Simulation summary

compound; space group; case; functional; remark; result
Al(CH3)2Cl coadsorbed with a pre-existing acetylacetonate adlayer (2.4 acac per nm²) on an Al/Ni-terminated NiAl(110) slab; -; 1.64 nm² cell, acac: acetylacetonate; rev-vdW-DF2; this method missed its lab check on clean surfaces; E_ad (negative = bound) -1.09 eV
WCl5* dissociation into WCl4* and Cl* on the Si-terminated (112) surface of tetragonal WSi2 with 18.5 preadsorbed W atoms per nm²; -; 1.24 nm² surface supercell; harmonic transition-state theory on r²SCAN+rVV10//rev-vdW-DF2; "the same calculation in rev-vdW-DF2 missed its lab check on clean surfaces' barriers; the layer is metastable; the saddle is mainly another motion than the bond's breaking; may be too fast, as any rise to the separated fragments isn't counted; further bonds break past the saddle"; log10 of the reaction probability per incident gas molecule at 300 °C 0.0
alpha-Al2O3; R-3c; Cl_O–Si_Al center, -1 charge state, S = 1/2, symmetry close to C1; r²SCAN on HSE06 geometries; -; "net spin magnetization summed over all Al sites 0.07 electrons; net spin magnetization summed over all Cl sites 0.07 electrons; net spin magnetization summed over all O sites 0.31 electrons; net spin magnetization summed over all Si sites 0.55 electrons"
gas-phase dissociation SeCl(OtBu) → SeCl + OtBu; -; -; CCSD(T)//ωB97X-D3(BJ); not checked against measurements; bond dissociation energy D_0 2.50 eV
isolated O adatom on Ir(100); -; -; RPBE; not checked against measurements; adsorption energy relative to the free atom (negative = bound) -4.607 eV
adsorbed PH3 on clean TaC(100); -; molecularly adsorbed at 0.78 per nm²; rev-vdW-DF2; -; shortest interfacial P-Ta bond, adsorbate P to substrate Ta 2.62 Å
monoclinic HfO2; P2_1/c; point defect Se_O, q = +1, S = 1/2, 3-fold coordinated O site with a mean Hf–O distance of 2.08 Å, approximate C1 symmetry; DFT-HSE06; this charge is never the stable one; "net spin magnetization summed over all Hf sites 0.04 electrons; net spin magnetization summed over all O sites 0.42 electrons; net spin magnetization summed over all Se sites 0.54 electrons"
Si36O75H6 model of amorphous SiO2 with a 1:6 OH-to-Si ratio; -; reaction Si-O + H2S → Si-SH + H-O of one molecule with one Si-O bond, for one representative 1.59 Å Si–O bond, attacked Si coordinated by 4 O, leaving O by 2 Si, Si–O–Si angle 172°; r²SCAN+rVV10; "this method missed its lab check on reaction energies; the glass is a bond-switching model; the attacked bond doesn't fully break"; net reaction energy E_rxn (reference: molecule in vacuum and empty glass matrix, negative values favorable) 1.63 eV